FeAl$_{6}$ in Cmcm, no. 63 by r²SCAN -> rms displacement along one axis at 298 K (Fe) 0.064 Å, rms displacement along one axis at 298 K (Al) 0.094 Å
chalcopyrite ZnGeP2 in I-42d, electrons by PBEsol on HSE06 bands + spin-orbit coupling (remark: The power factor isn't converged with the carriers' mesh of wavevectors) -> drift mobility at 300 K (a) 360 cm²/(V s), drift mobility at 300 K (c) 550 cm²/(V s)
Bi$_{4}$GeS$_{7}$ in P-3m1, no. 164 by r2SCAN+rVV10 -> calculated least direct gap 0.96 eV, calculated band gap with spin-orbit coupling 0.43 eV
NiCr$_{2}$S$_{4}$ in C2/m, no. 12 by r²SCAN (remark: without LO-TO splitting) -> highest zone-center phonon frequency 379 cm⁻¹